Formula, Symmetry, Case, Theory, Remark, Result
amorphous In-Ga-Zn oxide (In:Ga:Zn = 1:3:2), -, "O atom (bonded to 1 In and 2 Ga; 3.77 Å from the defect) at an O vacancy (charge 0; the missing O was bonded to 3 Ga; nearest metals Ga at 1.4 Å, Ga at 1.7 Å, Ga at 2.1 Å, Ga at 3.5 Å and Ga at 3.5 Å)", r²SCAN, such values missed their lab check; a learned potential made the glass, ¹⁷O quadrupolar coupling constant C_Q 2.85 MHz; quadrupole asymmetry parameter η 0.85
α-quartz SiO2, P3221, "C on Si's site next to Mg on Si's site, charge -2, C1 symmetry, local vibrational mode: the 4th highest of 4, in a phonon gap", r²SCAN, may lie within the host's longitudinal optical band, mode kinetic energy fraction on the defect C 0.47; fractional contribution to the kinetic energy of the mode from one oxygen atom located 1.44 Å from the defect carbon 0.20; fractional contribution to the kinetic energy of the mode from one oxygen atom located 1.45 Å from the defect carbon 0.06; fractional contribution to the kinetic energy of the mode from one oxygen atom located 1.27 Å from the defect carbon 0.05; fractional contribution to the kinetic energy of the mode from one oxygen atom located 1.46 Å from the defect carbon 0.04; vibration angle of the defect's C atom with respect to the c-axis 51 °
the reaction MoOI2* → MoOI* + I* on Mo(111), -, -, r2SCAN+rVV10//rev-vdW-DF2, this method puts whole depositions too far uphill; a bond is so stretched that an adsorbate may be little more than its pieces, ΔE_rxn (species adsorbed separately) -0.20 eV
Rh(211) with adsorbed RhCl(CO), -, -, r2SCAN+rVV10//rev-vdW-DF2, the same calculation in rev-vdW-DF2 missed its lab check; the slab's lower magnetic state isn't used, E_f [Rh(s)/CH₄(g)/H₂O(g)/HCl(g)/H₂(g) references] -0.54 eV